compound  symmetry  system  method  remark  result
SiNH₆F  R3m  0.5 GPa  rev-vdW-DF2  -  mean atomic volume 9.9 Å³ per atom
Cs2BaTe2  Ibam  -  PET-OMAD-S+D3(BJ) (machine-learned potential)  -  Voigt–Reuss–Hill shear modulus 2.46 GPa; Young's modulus (Voigt–Reuss–Hill average) 6.93 GPa; Poisson's ratio (Hill) 0.406; longitudinal sound velocity v_l (polycrystalline) 1.911 km/s; transverse sound velocity v_t of the polycrystalline aggregate 0.759 km/s; Θ_D (elastic) 68.97 K
NbCo₆Ti₅  Cmmm  -  PBEsol+DMFT  -  long-time d-shell moment in the paramagnet (maximum over sites) 0.581 μ_B; largest instantaneous d-electron local moment 1.769 μ_B; ratio of the quasiparticle effective mass to the band mass 1.784
GaAl₅SbAs₅  Pmm2  -  r2SCAN meta-GGA  -  ΔH_f -0.53 eV atom⁻¹
LaAlSe₂  Cm  6 GPa  r2SCAN meta-GGA  -  absorption edge at α = 10 μm⁻¹ 1.321 eV; reflectance (589 nm) 44.01 %; RI at 589 nm 4.044; imaginary refractive index (589 nm) 1.857; RI at 193 nm 2.064; imaginary refractive index (193 nm) 2.201
FePt₆Au  P4/mmm  -  DFT-LDA  -  ΔH_f -0.06 eV atom⁻¹
Ag₃GeF₇  R3m  -  BLYP+D3(BJ)  -  theoretical bandgap energy 0.77 eV
ordered SnReSe₂.₅Te₁.₅  P3m1  2 GPa  r²SCAN+rVV10  -  a 3.600 angstrom; lattice parameter c 25.70 angstrom; ρ_calc 7.987 g/cm^3; mean nearest-neighbour distance 2.694 angstrom; distance from selenium to the closest atom in its first coordination shell 2.548 angstrom; longest center-to-vertex distance in the Se coordination polyhedron 2.722 angstrom
Hf₂V₃Rh  R3̄m  -  DFT (PBEsol)  -  C33 286.7 GPa; C44 79.17 GPa; Poisson's ratio (Hill) 0.337; longitudinal sound velocity v_l (polycrystalline) 5.078 km/s; transverse sound velocity v_t of the polycrystalline aggregate 2.517 km/s; Θ_D (elastic) 335.6 K
Nb₃Ru₄In  R3̄m  -0.75% biaxial strain parallel to (0001)  HSE06 hybrid DFT  -  average DOS within approximately ±0.2 eV of the Fermi level 0.646 states/eV per atom; elastic strain energy 2.247 meV atom⁻¹; mean in-plane stress (negative in compression) -3.187 GPa
MgPd₂Ag  P4/mmm  -  r²SCAN+D3(BJ)  -  average DOS within approximately ±0.2 eV of the Fermi level 0.246 states/eV per atom; avg. Fermi velocity v_F 8.123 10⁵ m/s
Ta₂WSnS₈  Cm  1 GPa  r²SCAN+D3(BJ)  -  a 24.67 angstrom; cell parameter along the b axis 3.349 angstrom; lattice parameter c 5.825 angstrom; ρ_calc 6.539 g/cm^3; mean nearest-neighbour distance 2.452 angstrom; distance from tantalum to the closest atom in its first coordination shell 2.439 angstrom
Cr₆Al₂GaB₆  C2/m  +2% biaxial strain parallel to (100)  OFR2  -  average DOS within approximately ±0.4 eV of the Fermi level 0.641 states/eV per atom
FePd₃  I4/mmm  -  DFT-LDA  -  mean atomic volume 13.6 Å³ per atom
Pb4HgSe5  I4/mmm  -  r2SCAN meta-GGA  -  ρ_calc 8.281 g/cm^3; mean nearest-neighbour distance 2.906 angstrom; a 4.347 angstrom; lattice parameter c 30.22 angstrom; average distance from the Se site to its 6 nearest neighbors 3.057 angstrom
ordered InAs₀.₄Sb₀.₆  R3m  -  PET-MAD-S 1.6 (machine-learned potential)  -  incompressibility 48 GPa
FePt₃  I4/mmm  -  r²SCAN+rVV10  -  theoretical bandgap energy 0.00 eV
CdZnAsH  R3̄m  -  MACE-MPA-0 (machine-learned potential)  -  lowest zone-centre optic mode frequency (negative when imaginary) -166.9 cm-1
C10O10Tc2  C2/c  -  vdW-DF2  doubtful  electron band mass 2.37 m_e
Fe₃PtPd₄  Pmmm  -  AM05  -  average DOS within approximately ±0.2 eV of the Fermi level 0.807 states/eV per atom; spin polarization ratio near the Fermi energy -63.14 %; maximum site-projected spin moment 3.089 μ_B
RbAgC2  P42/mmc  on the lattice of CsAgC2  DFT (PBEsol)  -  C33 9.96 GPa; C44 2.21 GPa; Poisson's ratio (Hill) 0.278
ReIr₃  P6₃/mmc  -  HSE06 hybrid DFT  doubtful  average DOS within approximately ±0.2 eV of the Fermi level 0.790 states/eV per atom
NaAc₂FeO₆  Fm3̄m  -  r²SCAN+rVV10  not the ground state  mean atomic volume 12.4 Å³ per atom
ScGeSbTe4  R3m  -  vdW-DF-C09  -  mean atomic volume 29.9 Å³ per atom